According to DFT-r2SCAN, AlGa$_{2}$P$_{3}$ in P3m1 (-1% equibiaxial strain in (0001)) has a volume of 20.0 Å³/atom.
According to MS0, BaCaLi$_{2}$Sb$_{2}$ in P-3m1 has a volume of 28.1 Å³/atom.
At the EAM (force field) level, Mo$_{7}$Ta in I4/mmm shows a volume of 15.9 Å³/atom.
According to DFT (LDA), Al$_{2}$AsGa$_{2}$Sb$_{3}$ in R3m has a volume of 26.7 Å³/atom.